LAK on r2SCAN geometries gives an O atom (bonded to 1 In and 2 Ga at 1.87 to 2.15 Å) in a-InGaZnO4 (cooling rate 3 K/ps) (undefected host, quenched structure no. 3) (remark: such values missed their lab check; a learned potential made the glass) an oxygen-17 quadrupolar coupling C_Q of 4.64 MHz.